## wurtzite GeC (P63mc), neutral H interstitial, 48-atom cell, Ge-rich
PBE results
E_f: 2.86 eV

## WVS₄ (Amm2), neutral vanadium antisite on the W site, -3% biaxial (101̄0) strain, 24-atom supercell, elemental reference states
r2SCAN+rVV10 results
remark: doubtful: it includes the strain energy of another functional's geometry
E_f: -0.29 eV

## YNbO₄ (P2₁), neutral Vac_O (site 1 of 4), 24-site supercell, all Δμ = 0 relative to the elemental phases
PBE results
E_f: 5.25 eV

## perovskite-type RbNbO₃ (Amm2), neutral Vac_Rb, 30-site supercell, all Δμ = 0 relative to the elemental phases
PBE results
remark: doubtful: it includes the strain energy of another functional's geometry
E_f: 3.94 eV

## Ti3HfCN3 (P4/mmm), neutral C vacancy, 32-atom cell, from the pure elements
PBE results
E_f: 0.89 eV

## In₃AlN₄ (Pm), neutral Vac_N (site 1 of 4), 32-site supercell, all Δμ = 0 relative to the elemental phases
r2SCAN+rVV10 results
remark: doubtful: it includes the strain energy of another functional's geometry
E_f: 3.05 eV

## Ge₃C₂S₂ (P3), neutral Cᵢ, 28-site supercell, all Δμ = 0 relative to the elemental phases
PBEsol results
remark: doubtful: the cells may differ in a second way, such as a distortion that only some of them made, so their differences needn't come from the stated change
E_f: 0.95 eV

## HfZrSe3Te (P3m1), neutral Hf vacancy, 24-atom cell, from the pure elements
rev-vdW-DF2 results
E_f: 4.66 eV

## TiPtPd2Si4 (Pm), neutral Si-on-Pt antisite, 32-atom cell, from the pure elements
MS2 results
remark: doubtful: it includes the strain energy of another functional's geometry
E_f: 2.74 eV

## CsPbBr₃ (I4/mcm), neutral Vac_Br (6-fold site), 30-site supercell, all Δμ = 0 relative to the elemental phases
LDA results
E_f: 3.38 eV

## Al5P2As3 (R3m), neutral P vacancy (site 2 of 2), 40-atom cell, from the pure elements
PBEsol results
E_f: 3.85 eV

## Na₂PtC₂ (P3̄m1), neutral Vac_Pt, 30-site supercell, all Δμ = 0 relative to the elemental phases
PBE results
E_f: 1.86 eV

## Ti₄Al₂CN (P3̄m1), neutral Vac_Al, 32-site supercell, all Δμ = 0 relative to the elemental phases
r2SCAN results
remark: doubtful: it includes the strain energy of another functional's geometry
E_f: 3.24 eV

## KAg₃Se₂ (C2/m), neutral Vac_Ag (next to 7 Ag and 3 Se), 36-site supercell, all Δμ = 0 relative to the elemental phases
PBE results
E_f: 0.48 eV

## In₂GaAlN₄ (Cm), neutral In_Ga (site 1 of 2), 32-site supercell, all Δμ = 0 relative to the elemental phases
PET-OMat-S (machine-learned potential) results
E_f: 0.89 eV

## Pb2ZrTiO6 (Pmm2), neutral O vacancy (next to 2 Zr), 30-atom cell, from the pure elements
revTPSS results
remark: doubtful: it includes the strain energy of another functional's geometry
E_f: 5.08 eV

## NiPO₃ (C2/m), neutral Hᵢ, 30-site supercell, all Δμ = 0 relative to the elemental phases
LDA results
remark: not the ground state; doubtful: it includes the strain energy of another functional's geometry
E_f: -1.65 eV

## TiWSi₄ (F222), neutral Vac_Si (next to 9 Si, 3 Ti and 2 W), 36-site supercell, all Δμ = 0 relative to the elemental phases
PW91 results
remark: doubtful: it includes the strain energy of another functional's geometry
E_f: 1.21 eV

## Zr2CS MAX phase (P63/mmc), neutral S vacancy, 32-atom cell, from the pure elements
LAK results
remark: doubtful: it includes the strain energy of another functional's geometry
E_f: 4.22 eV

## RuSbAs (Pmn21), neutral Sb-on-As antisite, under -1% of biaxial strain in the (010) plane (on the ordered crystal's own axes), 24-atom cell, from the pure elements
MACE-MPA-0 (machine-learned potential) results
E_f: 0.43 eV

## Bi₄Se₃Te₃ (Cm), neutral Se_Bi (site 1 of 4), 30-site supercell, all Δμ = 0 relative to the elemental phases
r2SCAN+D3(BJ) results
E_f: 2.16 eV

## YSc3AlN5 (R3m), neutral N vacancy (site 5 of 5), 30-atom cell, from the pure elements
r2SCAN+D3(BJ)+SOC results
remark: doubtful: it includes the strain energy of another functional's geometry
E_f: 4.12 eV

## InGaAl₂O₆ (Cm), neutral Oᵢ, 30-site supercell, all Δμ = 0 relative to the elemental phases
optB88-vdW results
remark: doubtful: it includes the strain energy of another functional's geometry
E_f: 1.93 eV

## InGa₃S₄ (P3m1), neutral Vac_Ga (site 1 of 3), 32-site supercell, all Δμ = 0 relative to the elemental phases
MACE-MPA-0+D3(BJ) (machine-learned potential) results
E_f: 3.03 eV